First-principles data

Task: estimate the revPBE result for Mg1 Nb2 O6 (space group P2/c) (remark: doubtful: it includes the strain energy of another functional's geometry).
Answer: energy relative to the Pbcn order 75.62 meV/atom